Q: What does PBEsol give for a single Pt adatom on Ru(0001) (remark: the same calculation in r2SCAN+rVV10 missed its lab check on metal adatoms)?
A: The adsorption energy relative to the free atom (negative = bound) is -5.830 eV.

Task: estimate the PBEsol result for a single Ru adatom on Cu(100) with Co in a quarter of its top layer (remark: the same calculation in r2SCAN+rVV10 missed its lab check on metal adatoms; the added element's arrangement is assumed).
Answer: adsorption energy relative to the free atom (negative = bound) -5.367 eV

Q: What does PBEsol give for a single Ru adatom on one layer of pseudomorphic Mo on W(110) (remark: the same calculation in r2SCAN+rVV10 missed its lab check on metal adatoms; the added element's arrangement is assumed)?
A: The adsorption energy relative to the free atom (negative = bound) is -7.194 eV.

Q: What does r²SCAN+rVV10 give for Cu/Mo(110) (single adatom, 1.5% biaxial tensile strain) (remark: this method missed its lab check on metal adatoms)?
A: The adsorption energy relative to the free atom (negative = bound) is -3.753 eV.